Computed values

Formula, Symmetry, Case, Functional, Remark, Result
CdP₂, Pna2₁, 3 GPa, vdW-DF-cx, -, orientationally averaged effective hole mass (harmonic average) 0.520 m₀
CBr4, C2/c, at 8 GPa, EV93, -, orientationally averaged effective hole mass (harmonic average) 1.871 m₀
Cs3KPd2H4, Amm2, -, r2SCAN meta-GGA, doubtful, orientationally averaged effective hole mass (harmonic average) 2.822 m₀
CdHgZn2S4, P1, -, r2SCAN meta-GGA, -, orientationally averaged effective hole mass (harmonic average) 0.341 m₀; total energy with respect to the I4̄-ordered phase 14.53 meV per atom